Simulation summary

Q: What does r2SCAN+rVV10 give for FeP3N6 (space group P63mc, no. 186)?
A: The mass density is 2.65 g/cm3, the energy relative to competing phases is 25 meV/atom and the cohesive energy of the solid is 4.82 eV/atom.

Task: estimate the r²SCAN result for Fe4N (space group Cmce, no. 64).
Answer: total magnetic moment per atom 2.18 Bohr magnetons per atom
In experiments on Fe4N (γ', Pm-3m), the saturation moment per atom is 1.76 μB (low temperature).

Task: estimate the r²SCAN result for Cd3Cr9S16 (space group P-4m2, no. 115).
Answer: mass density 4.09 g/cm3 and cohesive energy of the solid 3.93 eV/atom

Q: What does r²SCAN give for BaInNb2N5 (space group Cmcm)?
A: The theoretical E_gap is 1.27 eV.

Q: What does r²SCAN give for Ba5B29O4 (space group C2)?
A: The modulus of elasticity in shear is 131 GPa and the E-modulus is 303 GPa.

Task: estimate the r²SCAN result for Mg2MnRuN4 (space group P21/m, no. 11).
Answer: largest site-resolved magnetic moment 2.61 μ_B and E(lowest non-FM order) − E(FM) -5 meV per magnetic atom

Task: estimate the HSE result for Cr2Mo4O9 (space group P-3c1, no. 165).
Answer: largest site-resolved magnetic moment 2.38 μ_B and saturation magnetisation μ_0M_s 0.00 T

Q: What does r²SCAN give for AlMo3N5 (space group Cmc21, no. 36)?
A: The formation energy from the elements is -0.76 eV/atom.

Q: What does r²SCAN give for Mn4Al3Si5 (space group C2, no. 5)?
A: The modulus of elasticity in shear is 106 GPa and the E-modulus is 258 GPa.

Task: estimate the r2SCAN+rVV10 result for Cr2RuS5 (space group C2/c, no. 15).
Answer: largest site-resolved magnetic moment 2.55 μ_B, saturation magnetisation μ_0M_s 0.00 T and E(lowest non-FM order) − E(FM) -2 meV per magnetic atom

Q: What does r²SCAN give for La3MoO6 (space group P21/c, no. 14)?
A: The largest site-resolved magnetic moment is 1.62 μ_B, the saturation magnetisation μ_0M_s is 0.00 T and the E(lowest non-FM order) − E(FM) is -4 meV per magnetic atom.

Task: estimate the G₀W₀@r2SCAN result for Tm3Y13O24 (space group P1, no. 1) (remark: 4f levels left out).
Answer: G0W0-corrected r2SCAN minimum direct band gap 6.22 eV and ΔEg (direct minus fundamental, G0W0 from r²SCAN) 0.02 eV

Task: estimate the r²SCAN result for B2 HfNi (space group Pm-3m, no. 221).
Answer: total magnetic moment per atom 0.00 Bohr magnetons per atom

Q: What does r2SCAN+rVV10 give for CdMn3S4 (space group P3m1, no. 156)?
A: The compression modulus is 62 GPa.

Task: estimate the r2SCAN+rVV10 result for PtSi2P4 (space group P3, no. 143).
Answer: mass density 4.74 g/cm3, energy relative to competing phases 61 meV/atom and cohesive energy of the solid 4.66 eV/atom

Q: What does r²SCAN give for HfNb2Fe6Sn3 (space group Immm, no. 71)?
A: The compression modulus is 142 GPa.

Task: estimate the r²SCAN result for Ba2Ca3O5 (space group I4/mmm, no. 139).
Answer: volume 18.2 A^3/atom

Task: estimate the r²SCAN result for Ca2Ga(CN2)2N (space group P3, no. 143).
Answer: formation energy from the elements -0.81 eV/atom

Q: What does PBEsol+DMFT at 600 K with a fixed double counting, paramagnetic give for Heusler compound Ru2CrSi (double counting: fixed, bands: pbesol, kelvin: 600)?
A: The band gap of the paramagnetic state from DMFT is 0.2 eV, the long-lived local magnetic moment (DMFT) is 2.38 μ_B and the equal-time local moment from DMFT is 2.82 μ_B.

Q: What does r²SCAN give for Pd15P2 (space group R-3, no. 148)?
A: The compression modulus is 162 GPa.

Task: estimate the r²SCAN result for VRh2Ir (space group Cmcm, no. 63).
Answer: formation energy from the elements -0.47 eV/atom

Q: What does r2SCAN+rVV10 give for ZrMnP2S (space group I4/mmm, no. 139)?
A: The formation energy from the elements is -0.99 eV/atom.

Q: What does r²SCAN give for the (101) surface plane of MgPdW2O8 (space group P42/mmc, no. 131) (remark: may be polar)?
A: The surface energy γ is 0.54 J m-2.

Q: What does r²SCAN give for La3Co8Tl2 (space group P-3m1, no. 164) (remark: the magnetic order is undecided)?
A: The total magnetic moment per atom is 0.85 Bohr magnetons per atom.